compound & symmetry & method & lowest optical phonon at the zone centre (negative if imaginary) [cm⁻¹] \\
\hline
Li2MgSnSe4 & I-4 & SevenNet-l3i5 (machine-learned potential) & 68.16 \\
CdGaAsSe & R3m & r²SCAN & 45.58 \\